Computed values

PBEsol+DMFT predicts that MnIn2 (P4/mmm, #123) has a maximum long-time d-shell magnetic moment in the paramagnetic phase of 3.099 Bohr magnetons and a maximum instantaneous local moment of a d shell of 3.348 Bohr magnetons.